Calculations on Ge2Te3 (P-31m) (uniaxially strained by +1% along [0001]) with r2SCAN+rVV10 yield an average transverse strain of -0.139 %.
With r2SCAN, we obtain for ordered Na0.5Li0.5BC (P-6m2) (uniaxially strained by +2% along [0001]) an average transverse strain of -0.002 %.